DD-RSH-CAM predicts that Ir on Hf's site in HfO2 [Pca21] (remark: the carriers may be the host's own; a charge may not be stable) has a highest stable defect charge state of 3 e. DD-RSH-CAM gives the point defect Fe_Sr in cubic perovskite STO (remark: this method missed its lab check) a highest stable defect charge state of 2 e and a lowest value of q among the stable charge states of -2 e. hybrid DFT (HSE06) predicts that the point defect Sb_In in ordered In0.125Al0.875N [#8] (ordered alloy) has a highest stable defect charge state of 2 e. DD-RSH-CAM predicts that Sb on Zn's site in zinc-blende ZnSe [F-43m] (remark: a charge may not be stable; a further charge may be stable) has a highest stable defect charge state of 3 e. hybrid DFT (HSE06) predicts that Br on As's site in zinc-blende InAs [F-43m] (remark: this method missed its lab check) has a highest stable defect charge state of 2 e and a lowest value of q among the stable charge states of 0.00 e. hybrid DFT (HSE06) predicts that the point defect Ag_i in hexagonal boron nitride (remark: a lower state may be missing; a further charge may be stable; this method missed its lab check) has a highest stable defect charge state of 1 e and a lowest value of q among the stable charge states of -1 e. r²SCAN with HSE06 band edges predicts that the point defect As_Zr in monoclinic zirconium dioxide (remark: this method missed its lab check) has a highest stable defect charge state of 1 e and a lowest value of q among the stable charge states of -1 e. hybrid DFT (HSE06) gives the point defect Si_Al in aluminum arsenide (AlAs) (remark: a further charge may be stable; this method missed its lab check) a highest stable defect charge state of 1 e and a lowest value of q among the stable charge states of 0.00 e. r²SCAN with HSE06 band edges gives the point defect Zn_i in gallium(III) nitride (GaN) (remark: a lower state may be missing; a charge may not be stable; a further charge may be stable) a highest stable defect charge state of 2 e and a lowest value of q among the stable charge states of 0.00 e. hybrid DFT (HSE06) predicts that the point defect Cr_i in aluminum nitride (AlN) (remark: a lower state may be missing; this method missed its lab check) has a highest stable defect charge state of 3 e and a lowest value of q among the stable charge states of 0.00 e. r²SCAN with HSE06 band edges gives the point defect Ta_Ga in gallium(III) phosphide (GaP) a highest stable defect charge state of 2 e and a lowest value of q among the stable charge states of -1 e. r²SCAN with HSE06 band edges predicts that interstitial Ar in C [Fd-3m] (remark: the carriers may be the host's own; a lower state may be missing) has a highest stable defect charge state of 2 e and a lowest value of q among the stable charge states of 0.00 e. r²SCAN+rVV10 with HSE06 band edges gives interstitial O in monoclinic As2Se3 [P21/c] (remark: a further charge may be stable; a lower state may be missing) a highest stable defect charge state of 0.00 e and a lowest value of q among the stable charge states of -2 e. hybrid DFT (HSE06) predicts that interstitial Ni in 2H-MoSe2 [P63/mmc] (remark: a lower state may be missing; a further charge may be stable; this method missed its lab check) has a highest stable defect charge state of 1 e and a lowest value of q among the stable charge states of 0.00 e. r²SCAN with HSE06 band edges predicts that interstitial H in CaF2 [Fm-3m] has a highest stable defect charge state of 1 e and a lowest value of q among the stable charge states of -1 e. r²SCAN with HSE06 band edges predicts that H on Ge's site in zinc-blende GeSi [F-43m] (remark: a charge may not be stable) has a highest stable defect charge state of 1 e and a lowest value of q among the stable charge states of -2 e. hybrid DFT (HSE06) predicts that Ru on Mo's site in 2H-MoTe2 [P63/mmc] has a highest stable defect charge state of 1 e. DD-RSH-CAM predicts that the point defect Na_i in 2H-molybdenum disulphide (remark: a lower state may be missing; this method missed its lab check) has a highest stable defect charge state of 1 e and a lowest value of q among the stable charge states of 0.00 e. r²SCAN with HSE06 band edges gives interstitial Mg in wurtzite ZnO [P63mc] (remark: a further charge may be stable; a lower state may be missing) a highest stable defect charge state of 2 e and a lowest value of q among the stable charge states of 0.00 e. hybrid DFT (HSE06) gives B on O's site in rutile GeO2 [P42/mnm] a highest stable defect charge state of 5 e and a lowest value of q among the stable charge states of -1 e. r²SCAN with HSE06 band edges predicts that the point defect Cr_i in 4H-silicon carbide (remark: a lower state may be missing; a further charge may be stable) has a highest stable defect charge state of 3 e and a lowest value of q among the stable charge states of 0.00 e. hybrid DFT (HSE06) gives interstitial Cu in wurtzite CdS [P63mc] (remark: a lower state may be missing; this method missed its lab check) a highest stable defect charge state of 1 e and a lowest value of q among the stable charge states of 0.00 e. r²SCAN+rVV10 with HSE06 band edges gives the point defect B_i in tetragonal stannous oxide (remark: a lower state may be missing; this method missed its lab check) a highest stable defect charge state of 1 e and a lowest value of q among the stable charge states of 0.00 e. DD-RSH-CAM gives the point defect Ti_Mg in ordered Mg0.125Zn0.875Se [#216] (ordered alloy) (remark: a further charge may be stable; this method missed its lab check) a highest stable defect charge state of 2 e and a lowest value of q among the stable charge states of 0.00 e. r²SCAN with HSE06 band edges gives the point defect Y_Ge in germanium (Ge) (remark: a charge may not be stable; a further charge may be stable; this method missed its lab check) a highest stable defect charge state of 1 e and a lowest value of q among the stable charge states of -1 e. DD-RSH-CAM predicts that the point defect Sc_Nb in B-niobium(V) oxide [#15] (remark: a further charge may be stable) has a highest stable defect charge state of 0.00 e and a lowest value of q among the stable charge states of -2 e. hybrid DFT (HSE06) gives the point defect Li_Mg in magnesium aluminum oxide spinel [#227] (remark: a lower state may be missing; a charge may not be stable; the carriers may be the host's own; a further charge may be stable; not checked against measurements) a highest stable defect charge state of 1 e. hybrid DFT (HSE06) gives the point defect Fe_i in indium(III) phosphide (InP) (remark: a lower state may be missing; a further charge may be stable; this method missed its lab check) a highest stable defect charge state of 2 e and a lowest value of q among the stable charge states of 0.00 e. hybrid DFT (HSE06) predicts that Ta on Al's site in AlSb [F-43m] (remark: a further charge may be stable) has a highest stable defect charge state of 1 e. r²SCAN with HSE06 band edges predicts that the point defect Re_In in indium gallium zinc oxide (ZnInGaO4) [#160] (remark: a further charge may be stable) has a highest stable defect charge state of 4 e and a lowest value of q among the stable charge states of 0.00 e. DD-RSH-CAM gives the point defect Ti_Al in zinc-blende aluminium phosphide (remark: this method missed its lab check) a highest stable defect charge state of 1 e and a lowest value of q among the stable charge states of -1 e. dielectric-dependent range-separated hybrid r²SCAN gives H-for-Se substitution in a freestanding monolayer of GaSe a most positive thermodynamically stable charge of 1 e and a smallest stable q (signed) of -1 e.